Computed values

[PBE+D3(BJ)] rhombohedral BiSbSe3 (R3m): formation energy per atom = -0.33 eV per atom
[PET-MAD-S 1.6 (machine-learned potential)] rhombohedral TlAl7 (R-3m): formation energy per atom = 0.14 eV per atom
[r2SCAN] monoclinic SiSn (Cm) (remark: doubtful: it includes the strain energy of another functional's geometry): formation energy per atom = 0.13 eV per atom
[MACE-MPA-0+D3(BJ) (machine-learned potential)] trigonal Ga2AlSb3 (P3m1): formation energy per atom = -0.10 eV per atom
[rVV10] orthorhombic GaBPSb (Pmm2) (remark: doubtful: it includes the strain energy of another functional's geometry): formation energy per atom = 0.13 eV per atom
[PBEsol] monoclinic GeSi11 (Cm) (remark: doubtful: it includes the strain energy of another functional's geometry): formation energy per atom = 0.01 eV per atom
[revTPSS] cubic RuPd (Pm-3m) (remark: doubtful: it includes the strain energy of another functional's geometry): formation energy per atom = 0.53 eV per atom
[rev-vdW-DF2] orthorhombic Ga2B2N3P (Pmm2): formation energy per atom = -0.07 eV per atom
[PBE] hexagonal NbReS4 (P-6m2) (remark: doubtful: it includes the strain energy of another functional's geometry): formation energy per atom = -0.74 eV per atom
[SevenNet-l3i5 (machine-learned potential)] monoclinic W4FeNiB4 (C2/m): formation energy per atom = -0.46 eV per atom
[PBEsol] Ba3SrSi8 (Cmmm): formation energy per atom = -0.38 eV per atom
[MACE-MPA-0+D3(BJ) (machine-learned potential)] monoclinic Al3P2As (Cc): formation energy per atom = -0.53 eV per atom
[MACE-MPA-0 (machine-learned potential)] tetragonal YTiO2S (P4/mmm): formation energy per atom = -2.46 eV per atom
[PBEsol] trigonal ZrTi2N3 (P-3m1), P-3m1 chemical order, 17% hetero-pairs: formation energy per atom = -1.92 eV per atom
[PET-OMAD-S (machine-learned potential)] LiAuTe (Fddd): formation energy per atom = -0.41 eV per atom
[PBE] tetragonal Sr2PbTiO6 (P4/mmm): formation energy per atom = -2.34 eV per atom